Simulation summary

ωB97M-V//ωB97X-D3(BJ) predicts that gaseous W(PF3)4 (name: tetrakis(trifluorophosphine)tungsten) has an excess-electron orbital RMS radius (optimised anion) of 2.0 Å.